copper monoxide (P4₂/mmc, #131), nitrogen dopant on an oxygen site, x_N = 6.25%; DFT (PBE); near-Fermi-level density of states (DOS, window half-width ≈ 0.4 eV) 0.543 states/eV per atom
TaMoSe4 (P-6m2), As substituting for Se (next to 3 Ta), 1 in 16; DFT-LDA; near-Fermi-level density of states (DOS, window half-width ≈ 0.4 eV) 0.402 states/eV per atom